Calculated properties

The band of the O-H stretch of hydrogen-bonded OH2 bonded to Mg (one mode per cell) at the reacting site before the step Mg-O-H* + Hf(NMe2)4 → Mg-O-Hf(NMe2)3* + HNMe2 (earlier: MgCp2 binds at O-H and loses Cp as CpH, then H2O replaces the grafted group's Cp with OH, releasing CpH) on (101)-oriented alpha-cristobalite SiO2 with 4.9 Q3 Si-OH surface sites per nm² (1.6 nm² per periodic cell) was studied in r2SCAN+rVV10 (remark: other bonds also changed, which the equation doesn't show), where its average bond length for the stretching mode equals 0.991 Å, its k∥ (Cartesian, interatomic, along the bond) equals 36.8 eV/Å² and its dHB(H···O) equals 1.69 Å.